First-principles data

compound & space group & system & method & remark & result \\
\hline
Cd3Lu4Ga & P4/mmm & - & PBEsol & - & density of states within about 0.2 eV of the Fermi energy 0.710 states/eV per atom \\
vanadium carbide & P6$_{3}$/mmc, hexagonal & starting model isostructural with NiAs & HSE06 & - & density of states within about 0.2 eV of the Fermi energy 0.376 states/eV per atom; mean Fermi velocity ⟨v$_{F}$⟩ 5.812 10⁵ m/s \\
FeB & P-6m2 & +1.5% uniaxial strain along [1-100], other dimensions held & HSE12s & doubtful: the run may have ended in a false, metastable or unconverged electronic or spin state & density of states within about 0.2 eV of the Fermi energy 0.291 states/eV per atom; mean Fermi velocity ⟨v$_{F}$⟩ 5.368 10⁵ m/s; energy relative to the unstrained structure 2.999 meV per atom; axial stress under uniaxial loading (tensile positive) 8.086 GPa \\
ordered Pd$_{2}$In$_{0.5}$Ga$_{2.5}$ & Cm, monoclinic & [010]–[100] shear strain: +6.75% & r2SCAN & - & density of states within about 0.2 eV of the Fermi energy 0.263 states/eV per atom; energy relative to the unstrained structure 10.35 meV per atom; σ$_{shear}$ 2.885 GPa \\
AlLu$_{3}$O & Pm-3m, cubic & - & r2SCAN & - & density of states within about 0.2 eV of the Fermi energy 0.627 states/eV per atom; G$_{VRH}$ 54.28 GPa; modulus of elasticity (Hill average) 137.3 GPa; C11 173.0 GPa; C12 59.16 GPa; C44 52.60 GPa \\
AlHf$_{7}$N$_{2}$ & Fm-3m, cubic & using the Ti$_{7}$AlN$_{2}$ cell parameters & r2SCAN & - & density of states within about 0.2 eV of the Fermi energy 0.646 states/eV per atom; G$_{VRH}$ 135.5 GPa; modulus of elasticity (Hill average) 359.2 GPa; C11 568.9 GPa; C12 230.8 GPa; C44 116.8 GPa \\
HfCuIn & P-62m & +0.5% biaxial strain in the (0001) plane & r2SCAN & - & density of states within about 0.2 eV of the Fermi energy 0.324 states/eV per atom; energy relative to the unstrained structure 0.626 meV per atom; mean in-plane stress (negative in compression) 0.904 GPa \\
FeNi$_{7}$ & P-6m2, hexagonal & - & HSE06 & - & density of states within about 0.2 eV of the Fermi energy 0.292 states/eV per atom; DOS spin polarization near E$_{F}$ -36.75 %; highest spin moment of any atom 3.486 μ_B \\
B2 ruthenium aluminide & - & under biaxial strain of +1.6% in the (110) plane & HSE06 & - & density of states within about 0.2 eV of the Fermi energy 0.638 states/eV per atom; mean Fermi velocity ⟨v$_{F}$⟩ 6.601 10⁵ m/s; energy relative to the unstrained structure 9.038 meV per atom; mean in-plane stress (negative in compression) 6.556 GPa \\
AuCaGa$_{6}$ & P4/mmm, tetragonal & at 20 gigapascals & rVV10 & - & density of states within about 0.2 eV of the Fermi energy 0.167 states/eV per atom \\
SnSiC2 & Pmm2 & - & r2SCAN & - & density of states within about 0.2 eV of the Fermi energy 0.296 states/eV per atom; mean Fermi velocity ⟨v$_{F}$⟩ 6.405 10⁵ m/s \\
AsNpTe & P4/nmm, tetragonal & uniaxially strained by +3% along [001] & BEEF-vdW & - & density of states within about 0.2 eV of the Fermi energy 1.770 states/eV per atom; DOS spin polarization near E$_{F}$ 90.07 %; highest spin moment of any atom 3.737 μ_B; energy relative to the unstrained structure 3.741 meV per atom; axial stress under uniaxial loading (tensile positive) 1.438 GPa \\